DFT results

When an isolated slab with 8 metal-atom layers built from bulk P21/c Hf0.5Zr0.5O2 in the (110) orientation (Hf/Zr alternating plane by plane, coverage of 1 added O (as peroxide) per 38 Å² on each face) is calculated with r2SCAN+rVV10 (remark: not checked against measurements), the change from the bulk in the spacing between cation layers 7 and 8 (counted from the face with the higher vacuum level) is -17.9 %.